DFT results

Within r²SCAN+SOC, a neutral interstitial H atom ($\mathrm{H_{i}}$) in BiSc$_4$Se$_3$ (Pmmm) (32-atom supercell, referenced to the pure elements) (remark: doubtful: it includes the strain energy of another functional's geometry) is found to have a formation energy of 0.19 eV.
A neutral Pd monovacancy ($\mathrm{V_{Pd}}$) (next to 2 Nb, 8 Pd and 2 Zn) in ZnPd$_6$Nb (P4/mmm) (32-atom supercell, referenced to the pure elements) was studied in r²SCAN-L (remark: doubtful: it includes the strain energy of another functional's geometry), where its formation energy equals 1.61 eV.
Within r²SCAN+rVV10, a neutral Y monovacancy ($\mathrm{V_{Y}}$) (14-fold site) in NiRu$_2$Y$_3$ (P4/mmm) (24-atom supercell, referenced to the pure elements) (remark: doubtful: a label or description may not fit the structure that was computed) is found to have a formation energy of 5.52 eV.
A neutral Pd monovacancy ($\mathrm{V_{Pd}}$) (site 4 of 4) in Pd$_8$Pt$_2$Mg (P$\bar{1}$) (33-atom supercell, referenced to the pure elements) was studied in hybrid DFT (HSE06) (remark: doubtful: it includes the strain energy of another functional's geometry), where its formation energy equals 1.41 eV.